Calculated properties

| Formula | Symmetry | Case | Functional | Remark | Result |
|---|---|---|---|---|---|
| amorphous Ga-Zn oxide (Ga:Zn = 5:1) | - | O atom (bonded to 2 Ga; to 3 Ga without the defect; 3.48 Å from the defect) at interstitial H (charge -1; as a hydroxyl; nearest metals Zn at 2.3 Å, Ga at 2.3 Å, Ga at 2.4 Å, Ga at 2.7 Å and Ga at 3.0 Å) | LAK on r2SCAN geometries | such values missed their lab check; a learned potential made the glass; metals trap two of the electrons; includes a lasting rearrangement of the glass | quadrupole coupling C_Q of ¹⁷O -5.38 MHz |
| an O vacancy with added 2 H near the interface of Al2O3 on 4H-SiC(0001) | - | 0.8 Å into the amorphous Al2O3 from interface 1, the Si face, (0001), of 4H-SiC against Al2O3 | HSE06 | one site in one model; includes a wider rearrangement of the stack; involves a charge that breaks a bond of the interface's own; not checked against measurements | binding energy (positive if bound) relative to 2 separate atoms of interstitial H 4.6 Å into the amorphous Al2O3 (Fermi level at mid-gap of 4H-SiC) -1.67 eV; binding energy (positive if bound) relative to 2 separate atoms of interstitial H 4.6 Å into the amorphous Al2O3 (Fermi level at the CBM of 4H-SiC) -5.37 eV |
| hafnon (HfSiO4) | - | manganese-for-hafnium substitution (Mn_Hf), charge -1, spin 2, about C2v symmetry, nucleus: Mn with 6 O at 1.97 to 2.22 Å, part of the defect and with the most spin | HSE06 | not checked against measurements | quadrupole coupling eQVzz/h of ⁵⁵Mn 57.5 MHz; field-gradient asymmetry η 0.37 |
| monoclinic ZrO2 | P2_1/c | germanium-hafnium pair (Ge_Zr–Hf_Zr), charge -1, spin 1/2, about C1 symmetry, nucleus: Ge with 3 O at 1.84 to 1.87 Å, part of the defect and with the most spin | PBEsol on HSE06 geometries | this charge is never the stable one; the isotropic part lacks core polarization | isotropic ⁷³Ge hyperfine coupling a -950 MHz; axial ⁷³Ge hyperfine coupling b (A∥ = a + 2b) -12.9 MHz |
| fluorinated m-ZrO2(-111) with 18.0 F/nm² | - | reaction Zr* + F* + CH3COOH(g) → Zr(CH3COO)* + HF(g) at a top Zr atom (originally bonded to 6 F; already out on the surface, 6.4 Å from its lattice site), reconstructed surface, 1.33 nm² cell | rev-vdW-DF2//r2SCAN+rVV10 | not checked against measurements; the surface has many rebuilt forms, and lower ones may exist; the surface is metastable, as it has a lower form | reaction energy of the ligand's uptake -0.38 eV |
| polar orthorhombic (Pca21) Hf0.5Zr0.5O2 with Mg on 6.25% of the cation sites and Ta on 12.5% of the cation sites | - | stress-free, one quasi-random Hf13Zr13Ta4Mg2O64 cell, lowest unconstrained path found for polarization reversal in 32 formula units | r2SCAN+rVV10 | - | volume per cation site (at the transition state) 33.40 Å³; calculated band gap (at the transition state) 4.12 eV |
| the second transition state in the aqueous cleavage of the Ge-Si bond of GeH(SiH3)2-SiH3 (a cluster model of SiGe) by water (helped by NH3) | - | 3 further explicit waters, etchant at 1 mol/L, direct path with no adduct; at this point: H transfer | ωB97M-V/SMD//B3LYP-D4 | - | intrinsic atomic orbital charge on the central Ge 0.46 e; intrinsic atomic orbital charge on the leaving Si 0.01 e |
| amorphous HfO2 on an amorphous In3GaZn2O8 substrate | - | O atom (bonded to 1 H at 1.05 Å, 1 Ga at 1.87 Å and 1 In at 2.14 Å; bonded to the added H; 5.9 Å into the amorphous In3GaZn2O8 from the interface) at interstitial H (charge +1; 6.2 Å into the amorphous In3GaZn2O8 from the interface) in a stack | r2SCAN ΔSCF on HSE06 geometries | atoms' shifts narrowly missed their lab check; one small model of the interface | core-level O 1s binding-energy shift (relative to the mean line inside the amorphous In3GaZn2O8 without the defect) 1.35 eV |
| wurtzite Al0.75Sc0.25N with P on 2.08% of the anion sites | - | stress-free, one quasi-random Al36Sc12PN47 cell, lowest unconstrained path found for polarization reversal in 48 formula units | LDA | not checked against measurements | switching barrier 68.3 meV per formula unit |
| a shorted capacitor of polar (Pca21) Hf0.5Zr0.5O2 (001) between Mo(110) electrodes | - | 8 cation planes thick, ordered alloy, bcc Mo strained to fit the film, abrupt single-domain model, polarization counted from cubic fluorite, with Ti in place of the metal of the electrode's first plane at its top interface, polarized toward the top interface | TASK on r2SCAN+rVV10 geometries | not checked against measurements; a band edge is near the Fermi level in r2SCAN+rVV10, so carriers may spill into the film | out-of-plane electric field in the film (negative if it opposes the polarization) -7.6 MV/cm |
| excess nitrogen atom in a-Ru80P20 | - | single amorphous cell, rate-limiting saddle of the minimum-barrier percolation path, nearby Ru at 1.87, 1.89, 1.95 and 2.00 Å, without ZPE correction | PBEsol on rescaled r2SCAN geometries | not checked against measurements; for H in metallic glasses such barriers are mostly above the measured ones; a learned potential made the glass | activation energy of permeation (per atom, from N2 gas) 1.64 eV; activation energy of diffusion 1.55 eV |
| HfO2(001) (monoclinic, aminated, 3.8 bridging NH2 + 3.8 bridging OH per nm²) | - | surface Hf atom (bonded to 5 O and N, and to N of the adsorbate; 1.2 Å below the adsorbate-free surface's top heavy atom) beside intact adsorbed pyridine, at a coverage of 0.95/nm² | HSE06 ΔSCF on r2SCAN+rVV10 geometries | its lab check passed, but had no case like this; the surface is metastable, as it has a lower form; its calibration, in a metal, may not carry over; less sure for a transition metal in a compound | core-level Hf 4f7/2 binding energy (from the vacuum level of the adsorbate-free surface, calibrated to one measured line) 20.66 eV |
| rutile GeO2 | P42/mnm | Sn migration by the vacancy mechanism, path: the lowest for long-range travel along one line, on Ge's site, paired with a vacancy of Ge, charge -4 | PBEsol | not checked against measurements | migration barrier 2.64 eV |
| Si2H6 adsorbed on Si-terminated PtSi(011) (b < a < c) precovered with 15.8 Si nm⁻² | - | supercell area of 1.58 nm² | r2SCAN+rVV10//rev-vdW-DF2 | the same calculation in rev-vdW-DF2 missed its lab check on clean surfaces; the search may have missed a lower arrangement of the layer | adsorption energy (negative if bound) -0.41 eV; change in adsorption energy from the clean surface (positive if weaker) -0.04 eV |
| In-Ga-Zn oxide (amorphous, 2:1:3 metal atomic ratio) | - | O atom (of those within 4 Å) whose 1s level changes most at an O vacancy holding one H (charge -1; with two electrons trapped on metals) | r2SCAN ΔSCF | not checked against measurements; a learned potential made the glass; most sites may ionize in a larger cell; some sites aren't minima in HSE06; some sites include a lasting rearrangement of the glass; most sites are probably less stable than at charge +1 | scatter (1σ) of the core-level O 1s binding-energy shift (over 25 sites) 0.42 eV |
| reaction (CH3)2NNH2* → N(CH3)2* + NH2* on Mo(110) precovered with 1.1 PhMe per nm² | - | supercell area of 1.75 nm² | RPBE//rev-vdW-DF2 | - | activation barrier from the adsorbed reactant 0.32 eV |
| neutral complex [As(C2H3O2)2(OH)] in water | - | trigonal pyramidal, singlet, ligand bound by 2 carboxyl O; ligand, in any protonation state: acetate | ωB97M-V/SMD//B3LYP-D4 with no outer waters | - | lowest Wiberg bond order from As to the ligand's carboxyl O 0.64; highest Wiberg bond order from As to the ligand's carboxyl O 0.68; Wiberg bond order from As to hydroxide 0.87 |
| amorphous Ga-Zn mixed oxide with a molar Ga-to-Zn ratio of 1:1 | - | Ga atom (bonded to 4 O at 1.86 to 1.90 Å), undefected host, quenched structure no. 8 | r2SCAN | such values missed their lab check; a learned potential made the glass | quadrupole coupling C_Q of ⁷¹Ga 13.6 MHz; field-gradient asymmetry η 0.89 |
| In-Ga-Zn oxide (amorphous, 2:3:1 metal atomic ratio) | - | O atom (bonded to 1 Ga and 2 Zn; 2.67 Å from the defect) at an O vacancy holding one H (charge +1; as H on metal; the missing O was bonded to 2 In and 1 Ga; nearest metals Ga at 1.9 Å, In at 1.9 Å, In at 2.5 Å, Ga at 2.9 Å and Zn at 3.0 Å) | r2SCAN | not checked against measurements; a learned potential made the glass; without the cell's charged background, about 0.2 eV higher per unit of positive charge; with the core hole its sign may differ | initial-state O 1s binding-energy shift (relative to its element's mean in the defect-free film) 0.14 eV; initial-state O 1s binding-energy shift (relative to the same atom without the defect) 0.21 eV |
| amorphous In2O3 | - | O atom (bonded to 3 In; to 4 In without the defect; 2.86 Å from the defect) at an O vacancy holding two H (charge 0; as two H on metals; the missing O was bonded to 4 In; nearest metals In at 2.1 Å, In at 2.2 Å, In at 2.4 Å, In at 2.9 Å and In at 3.9 Å) | r2SCAN | such values missed their lab check; a learned potential made the glass | quadrupole coupling C_Q of ¹⁷O -2.34 MHz; field-gradient asymmetry η 0.69 |
| amorphous SiO2 with 2.1 OSiMe3 and 2.1 OH groups per nm² | - | recoil ejection of H from the surface, hydrogen at a depth of 3.80 Å from the slab's highest atom, attached through 1 H–O bond, recoiling perpendicularly outward, 0 K, 1.45 nm² cell | r2SCAN molecular dynamics | not checked against measurements; a learned potential made the glass; from the kinematics of one elastic head-on hit from behind, so not a sputtering threshold | minimum He ion energy to give the threshold recoil 12.9 eV; minimum Ne ion energy to give the threshold recoil 45.9 eV; minimum Ar ion energy to give the threshold recoil 86.6 eV; minimum Kr ion energy to give the threshold recoil 177 eV; minimum Xe ion energy to give the threshold recoil 275 eV; minimum electron energy to give the threshold recoil 3.81 keV |
| vacancy on the Ga site near the interface of SiO2 on both polar surfaces of Al0.25Ga0.75N | - | 5.8 Å deep in Al0.25Ga0.75N, measured from interface 1 (metal-polar (0001) face of Al0.25Ga0.75N against SiO2), 4 N neighbours | HSE06 | one site in one model; the defect moves or rebonds away from this site; this method missed its lab check | isotropic N-14 hyperfine coupling of the atom with the most spin (charge state +2) 53.1 MHz |
| the gas-phase ligand exchange SiH2Br2 + BH3 → SiH3Br + BH2Br | - | - | ωB97M-V//ωB97X-D3(BJ) | not checked against measurements | reaction enthalpy at 298 K -0.9 kJ/mol; Gibbs energy of reaction at 100 °C and 1 bar -4.9 kJ/mol; Gibbs energy of reaction at 200 °C and 1 bar -5.9 kJ/mol; Gibbs energy of reaction at 300 °C and 1 bar -6.9 kJ/mol; Gibbs energy of reaction at 400 °C and 1 bar -7.9 kJ/mol |
| the gas-phase abstraction Pt(CH3)2(cod) + O → Pt(CH2)(CH3)(cod) + OH | - | cod: 1,5-cyclooctadiene | ωB97M-V//ωB97X-D3(BJ) | - | Eckart tunneling factor at the highest transition state (100 °C) 1; Eckart tunneling factor at the highest transition state (200 °C) 1; Eckart tunneling factor at the highest transition state (300 °C) 1; Eckart tunneling factor at the highest transition state (400 °C) 1 |
| aqueous conversion of [Ce(H3SiO4)2(OH)(H2O)4] (distorted capped trigonal prismatic, doublet, ligand bound by 2 O, protonated at O ×6) to [Ce(H2SiO4)(H3SiO4)(H2O)6] (dodecahedral, doublet, ligand bound by 2 O, protonated at O ×5) | - | balanced by liquid water; ligand, in any protonation state: silicate | ωB97M-V/SMD//B3LYP-D4 with no outer waters | not checked against measurements | standard Gibbs energy change at 25 °C 13.2 kJ/mol |
| O vacancy with added H near the interface of orthorhombic Hf0.5Zr0.5O2(100) on amorphous SiO2 | - | within orthorhombic-phase Hf0.5Zr0.5O2 at a distance of 5.9 Å from interface 1 | HSE06 | one site in one model; the passivant doesn't stay bonded at the defect; its depth differs with its charge | net spin moment (charge state +2) 1 μB; length of the H atom's shortest bond, to O (charge state +2) 0.967 Å; intrinsic atomic orbital (IAO) charge of the H atom (charge state +2) 0.36 e; largest Hirshfeld spin of one atom, on Zr (charge state +2) 0.29 μB |
| the reaction Al(C2H5)3* → Al(C2H5)2* + C2H5* on Al-terminated γ-TiAl(110) precovered with 17.5 F per nm² | - | 1.37 nm² cell | optB88-vdW//rev-vdW-DF2 | the same calculation in rev-vdW-DF2 missed its lab check on clean surfaces' barriers; the layer has a lower arrangement that the search missed; the barrier may be too high, as the path starts above the reactants' lowest state; the surface itself rearranges; the search may have missed a lower arrangement of the layer; may include a further rebuilding of the surface; any barrier to entering the layer is left out | energy of the transition state relative to the gas-phase reactant -0.58 eV |
| monoclinic Ga2O3 | - | iridium-for-gallium substitution (Ir_Ga), charge +2, spin 1, on the Ga site with 6 O at a mean 2.00 Å, about Cs symmetry, nucleus: Ir with 6 O at 1.91 to 2.01 Å, part of the defect and with the most spin | HSE06 | transition-metal guests' couplings missed their lab check; much of the isotropic part may be the PAW potential's error; the PAW potential made test molecules' isotropic parts too large; the orbital term is left out, and may be large; the isotropic part lacks core polarization; in a test radical the isotropic part was over 25% off the all-electron value | principal ¹⁹³Ir hyperfine value (smallest in size) -55.3 MHz; principal ¹⁹³Ir hyperfine value (middle in size) -86.6 MHz; principal ¹⁹³Ir hyperfine value (largest in size) -87.8 MHz |
| amorphous In-Ga mixed oxide with a molar In-to-Ga ratio of 1:1 | - | Ga atom (neighbours O at 1.81, 1.82 and 1.87 Å; H at 1.67 Å; nearest metal Ga at 3.01 Å; 1.67 Å from the defect) at interstitial H (charge -1; as H on metal; nearest metals Ga at 1.7 Å, In at 1.8 Å, Ga at 2.7 Å, In at 3.1 Å and Ga at 3.3 Å) | r2SCAN | such values missed their lab check; a learned potential made the glass; usually not the lowest form at this charge; includes a lasting rearrangement of the glass | quadrupole coupling C_Q of ⁷¹Ga 29.7 MHz; field-gradient asymmetry η 0.78 |
| H3PO4 + Al(OH)2(NH2)(H2O) → NH3 + P(O)(OH)2(OAl(OH)2(H2O)) in aqueous solution | - | non-ionized species at 1 mol·L⁻¹ in pure water, solvent not modeled explicitly | ωB97M-V/SMD//B3LYP-D4 | checked against only a few measurements | Gibbs energy of reaction at 25 °C -12.4 kJ/mol; electronic energy of reaction -22.2 kJ/mol |
| hexagonal wurtzite Al0.67Sc0.33N with a cation-site Zn fraction of 8.33% and an anion-site O fraction of 8.33% | - | zero stress, one Al28Sc16Zn4N44O4 SQS supercell, coherent switching path through the planar layered-hexagonal structure | r2SCAN | not checked against measurements | switching barrier 98.4 meV per formula unit; energy of the reversed state relative to the start, with the dopants left in place 15.6 meV per formula unit |
| anatase TiO2 co-doped with 1 Lu substituting for Ti and 1 interstitial H per 16 formula units | - | most favorable arrangement found, cell and ions relaxed, space group Pm, axes referred to ideal anatase, a ≤ b | LDA | the same calculation in PBEsol on the r2SCAN+rVV10 structure missed its lab check | optical permittivity along a 6.63; optical permittivity along b 6.43; optical permittivity along c 5.98 |